Computed values

r2SCAN+SOC gives tantalum on the hafnium site in Be₁₇Hf₂ in No. 166 (on 1 of 4 sublattice sites) a D(E) averaged from about 0.4 eV below to about 0.4 eV above E_F of 0.150 states/eV per atom.
vdW-DF-cx gives lutetium on the hafnium site (site 2 of 2) in Sr₃CaHf₄O₁₂ in No. 6 (on 1 of 8 sublattice sites) (remark: doubtful: the moment doesn't fit the electron count, so bands are partly filled on this k-mesh) a net magnetic moment of the simulation cell (spin only) of 0.890 μB and a largest on-site spin moment of 0.110 μB.
AM05 predicts that a (100)-oriented surface of Fe₅B₂ in No. 65 (d_slab = 7.2 Å) has a vacuum work function of 4.01 eV.
r2SCAN+rVV10 predicts that zirconium on the titanium site in Ti₂NbIn in No. 225 (on 1 of 16 sublattice sites) has a D(E) averaged from about 0.4 eV below to about 0.4 eV above E_F of 0.909 states/eV per atom.
r2SCAN gives a (001)-oriented surface of IrPTe in No. 14 (d_slab = 9.1 Å) a surface formation energy of 1.05 J m⁻².
HSE06 gives a (11-20)-oriented surface of Si₅C₃ in No. 156 (d_slab = 4.8 Å) an ionization energy of 4.68 eV.
PBEsol gives a (110)-oriented surface of BaCuSn in No. 12 (d_slab = 8.3 Å) a vacuum work function of 3.92 eV.
r2SCAN predicts that a neutral oxygen-site vacancy (6-fold site) in Ba₆HfO₈ in No. 225 (simulation box of 30 atoms) (remark: doubtful: the moment doesn't fit the electron count, so bands are partly filled on this k-mesh) has a calculated widest band gap in the vicinity of the Fermi level of 1.453 eV and a calculated energy of the lowest unoccupied state relative to the highest occupied state of 0.000 eV.
PBEsol gives BaCa₃Se₄ in No. 123 a bulk elastic modulus of 47 GPa.
r2SCAN predicts that ZrTa₃Al₂C₂ in No. 156 has a lattice parameter along the a axis of 3.123 Å, a c lattice constant of 14.12 Å, a mass per unit volume of 9.909 g/cm^3, a mean NN distance of 2.361 Å and a minimum nearest-neighbour distance of 2.169 Å.
r2SCAN predicts that neutral gallium on the ruthenium site in RuPdGa₂ in No. 225 (simulation box of 32 atoms) has a D(E) averaged from about 0.4 eV below to about 0.4 eV above E_F of 0.433 states/eV per atom.
HSE06 predicts that Ta₃NiS₆ in No. 182 has a D(E) averaged from about 0.4 eV below to about 0.4 eV above E_F of 0.244 states/eV per atom, a spin polarization near E_F of 22.07 % and a largest on-site spin moment of 1.449 μB.